compound & space group & case & functional & remark & result \\
\hline
AlNiRuTi & F-43m & constrained to the TiRuRhAl lattice & r²SCAN+SOC & - & mean density of states in a window of roughly ±0.2 eV centred on E$_{F}$ 0.554 states/eV per atom; maximum site-projected spin moment 0.508 μ_B; maximum absolute site-resolved orbital moment m$_{orb}$ 0.023 μ_B \\
Y2SbTe & P4/mmm & on the lattice of In2SbTe & LDA+SOC & - & mean density of states in a window of roughly ±0.2 eV centred on E$_{F}$ 0.393 states/eV per atom; Fermi-surface average of v$_{F}$ 6.932 10⁵ m/s \\
Ga$_{2}$CuCaSi & Imm2 & - & HSE12+SOC & - & mean density of states in a window of roughly ±0.2 eV centred on E$_{F}$ 0.158 states/eV per atom \\
Mg2In & P-62m & - & hybrid DFT (HSE06) & doubtful & mean density of states in a window of roughly ±0.2 eV centred on E$_{F}$ 0.290 states/eV per atom \\
β-Ni$_{4}$Mo & - & under biaxial strain of +3% in the (001) plane & revTPSS & - & mean density of states in a window of roughly ±0.2 eV centred on E$_{F}$ 0.981 states/eV per atom \\
MnCoCaGe$_{2}$ & I-4m2 & under biaxial strain of +1.5% in the (001) plane & DFT (PBEsol) & - & mean density of states in a window of roughly ±0.2 eV centred on E$_{F}$ 0.548 states/eV per atom; spin polarization near the Fermi level -23.52 %; maximum site-projected spin moment 2.406 μ_B; E$_{strain}$ 3.143 meV atom⁻¹; half-trace of the in-plane stress tensor (compression negative) 2.044 GPa \\
Si$_{3}$CGe$_{2}$ & I-4m2 & -2.4% strain applied along the [110] axis & BLYP & - & mean density of states in a window of roughly ±0.2 eV centred on E$_{F}$ 0.054 states/eV per atom; E$_{strain}$ 4.382 meV atom⁻¹; uniaxial stress (tension positive) -3.109 GPa \\
Ni$_{2}$LaBaP$_{2}$ & P-3m1 & - & DFT (LDA) & - & mean density of states in a window of roughly ±0.2 eV centred on E$_{F}$ 0.416 states/eV per atom \\
PtLaAg & P4/nmm & constrained to the MgLaPt lattice & r²SCAN+SOC & - & mean density of states in a window of roughly ±0.2 eV centred on E$_{F}$ 0.456 states/eV per atom \\
Mo2N & P-31m & on the lattice of Ta2N & TM & - & mean density of states in a window of roughly ±0.2 eV centred on E$_{F}$ 0.680 states/eV per atom \\
PtTi$_{4}$ & R-3m & constrained to the V$_{4}$Pt lattice & r²SCAN+SOC & - & mean density of states in a window of roughly ±0.2 eV centred on E$_{F}$ 1.109 states/eV per atom \\
4H-metallic silver & - & under biaxial strain of +1% in the (0001) plane & DFT (PBEsol) & - & mean density of states in a window of roughly ±0.2 eV centred on E$_{F}$ 0.274 states/eV per atom; Fermi-surface average of v$_{F}$ 13.48 10⁵ m/s; half-trace of the in-plane stress tensor (compression negative) 1.887 GPa \\